- molybdenum (#229), (100) cleavage through a layer of substitutional Sc on Mo sites, Sc areal density 2.52 nm⁻², i.e. 1 per 4 in-plane primitive cells, uncharged cell, interlayer spacing 1.58 Å at the cut: DFT-r2SCAN (remark: this method missed its lab check; r2SCAN probably overstates the clean faces' magnetism) relaxed ΔW_sep per Sc atom (bulk-to-surface E_seg, negative if embrittling) -1.58 eV, relative change in relaxed work of separation with respect to the pure crystal -9.3 %